Simulation summary

DFT (LDA) gives Cd1 O4 Sn1 Zn1 [Imma] a cell volume per atom of 12.4 Å^3/atom.